TASK gives PbSiO₄ (space group No. 216) a calculated band gap of 2.5 eV. HSE06 hybrid DFT gives NaBaAgHfS₄ (space group No. 82) a formation energy of -1.5 eV per atom. MACE-MPA-0 (machine-learned potential) gives Ag₃Cd₂AsO₆ (space group No. 12) (remark: without LO-TO splitting) a highest zone-center phonon of 582 cm⁻¹. MS1 gives Zr₂BC (space group No. 63) (on the lattice of Zr2BN) a density of states within about 0.2 eV of the Fermi level of 0.328 states/eV per atom. r2SCAN meta-GGA predicts that NbRu3 (space group I4/mmm) (-3.6% uniaxial strain along [001]) has a lattice constant a of 3.914 Å, a lattice constant c of 7.550 Å, a density of 11.38 g/cm³, a mean distance to the nearest neighbour of 2.719 Å, a shortest distance from Nb to its first shell of neighbours of 2.719 Å and a longest distance from Nb to its first shell of neighbours of 2.767 Å. PET-OMat-S (machine-learned potential) predicts that Al₃GaGe₄Se₄ (space group No. 166) (remark: doubtful: it includes the strain energy of another functional's geometry) has an energy relative to the Pm order of -7.547 meV/atom. HSEsol predicts that Mn2Zr2CSi2 (space group I4/mmm) (remark: doubtful) has an elastic constant C44 of 66.16 GPa, a Poisson's ratio (Hill average) of 0.175, a longitudinal speed of sound in a polycrystal of 6.575 km/s, a transverse speed of sound in a polycrystal of 4.126 km/s and an elastic Debye temperature of 548.6 K. HISS gives LuAuP₂ (space group No. 129) a volume of 18 Å³ per atom. r2SCANh gives ScOI (space group No. 12) (-1% biaxial strain in the (100) plane) a calculated smallest direct gap of 3.206 eV. DFT (PBEsol) gives PtCuF4 (space group C2/m) (on the lattice of PtAgF4) a spin polarisation near the Fermi level of -62.53 % and a largest spin moment on one atom of 0.445 μB. evGW@r2SCAN predicts that CuCd₂GaS₄ (space group No. 31) has an onset of strong absorption (10 per μm) of 3.145 eV, a reflectance at 589 nm of 21.29 %, a refractive index at 589 nm of 2.690, a refractive index at 193 nm of 2.557 and an extinction coefficient at 193 nm of 1.631. PET-OMat-S (machine-learned potential) gives HfZrV₂N₄ (space group No. 160) a formation energy of -1.4 eV per atom. AM05 predicts that ScPd₂Li (space group No. 225) (on the lattice of ScPd2Pb) has a reflectance at 589 nm of 47.63 %, a refractive index at 589 nm of 2.358, an extinction coefficient at 589 nm of 2.595, a refractive index at 193 nm of 0.647 and an extinction coefficient at 193 nm of 1.585. DFT-LDA gives Ni₅Sn (space group No. 12) (remark: doubtful: it includes the strain energy of another functional's geometry) a formation energy of -0.1 eV per atom. DFT (PBEsol) predicts that Ta₂P₂SO (space group No. 2) has a density of states within about 0.4 eV of the Fermi level of 0.346 states/eV per atom. DFT (PBEsol) gives Ag3BiSe4 (space group I-42m) (+2.4% biaxial strain in the (001) plane) a density of states within about 0.2 eV of the Fermi level of 0.599 states/eV per atom, an energy relative to the unstrained cell of 2.637 meV/atom and a mean in-plane stress, positive in tension of 0.650 GPa.